PBEsol predicts that the band of the Si-O stretch of OH bonded to Hf and Si (mixed with the motion of the slab's own bonds; one mode per cell) at the reacting site after the step B-O-H* + HfCl4 → B-O-HfCl3* + HCl (earlier: BCl3 binds at O-H and loses Cl as HCl, then H2O replaces the grafted group's Cl with OH, releasing HCl (twice)) on SiO₂(101) (α-cristobalite, 4.9 single silanols/nm²) (1.6 nm² surface cell) (remark: such values missed their lab check in r2SCAN+rVV10; the product may have lower forms) has an ω_harm of 865 cm-1.